First-principles data

clean Pt(111) surface, recoil ejection of Pt from the surface, kick along the outward normal to the Pt atom, which has 9 Pt-Pt bonds to the surface and is outermost, 0.80 nm² cell at 0 K, one trajectory after a recoil of 7.781 eV
functional: r2SCAN molecular dynamics
out-of-plane kinetic energy of the platinum atom at 204.23 fs: 0.73 eV
out-of-plane kinetic energy of the platinum atom at 270.23 fs: 0.46 eV